[PBEsol] CoFe (P-3m1), -0.5% equibiaxial strain in (10-10) (remark: doubtful): DOS near E_F (about ±0.4 eV) = 1.333 states/eV per atom, largest local spin magnetic moment μ_spin = 1.398 μB, energy relative to the unstrained structure = 0.909 meV/atom, average of the two in-plane principal stresses (tension taken as positive) = -2.351 GPa; vs lab value: unstrained Fe0.5Co0.5 (alloy): ordered moment 2.9 μB (for Fe, neutron diffraction)
[PBE] IrIn (Pm-3m), +3% biaxial strain in the (001) plane: volumetric mass density = 14.55 g/cc, average nearest-neighbour interatomic distance = 2.837 Å, shortest Ir–X distance (X in the first shell) = 2.837 Å, longest Ir–neighbour distance in the first coordination sphere = 2.837 Å, out-of-plane strain ε_⊥ for the (001) orientation = -4.382 %
[PBEsol] MgScGaO4 (R3m): lattice constant a = 3.299 Å, c-axis lattice parameter = 25.05 Å, volumetric mass density = 4.283 g/cc, average nearest-neighbour interatomic distance = 1.971 Å, shortest O–X distance (X in the first shell) = 1.906 Å, longest O–neighbour distance in the first coordination sphere = 2.156 Å
[rev-vdW-DF2] WMoTe4 (P-6m2), -2.25% biaxial strain in the (0001) plane (remark: doubtful): energy relative to the unstrained structure = 13.05 meV/atom